The (11-20) surface of RuNi2Cu (space group R3m) (3.8 Å film) was studied in HSE06 (remark: doubtful: it includes the strain energy of another functional's geometry), where its surface energy γ equals 1.8 J/m2.

the Ta2W3(0001) surface (space group R-3m, rhombohedral) (13.9 Å film) was studied in PET-OMat-S (machine-learned potential), where its surface energy γ equals 3.7 J/m2.

the Ti4VIr3(100) surface (space group I4/mmm, tetragonal) (4.3 Å film) was studied in r²SCAN, where its surface energy γ equals 2.1 J/m2.

The (0001) surface of Fe3Pt (space group P63/mmc) (10.6 Å film) was studied in PBEsol, where its surface energy γ equals 2.2 J/m2.

the Cu8Ge(110) surface (space group I4/mmm, tetragonal) (10.7 Å film) was studied in mBEEF (remark: doubtful: it includes the strain energy of another functional's geometry), where its surface energy γ equals 1.5 J/m2.

the PbSnS2(10-10) surface (space group P-3m1, trigonal) (8.3 Å film) was studied in r²SCAN (remark: doubtful: the cells may differ in a second way, such as a distortion that only some of them made, so their differences needn't come from the stated change), where its surface energy γ equals 0.3 J/m2.

Within vdW-DF3-opt1, the (10-10) surface of Sc2BiSe (space group R-3m) (6.9 Å film) (remark: doubtful: it includes the strain energy of another functional's geometry) is found to have a surface energy γ of 0.9 J/m2.

the Ta2Pd(100) surface (space group P4/nmm, tetragonal) (8.2 Å film) was studied in HSE06 (remark: doubtful: it includes the strain energy of another functional's geometry), where its surface energy γ equals 2.7 J/m2.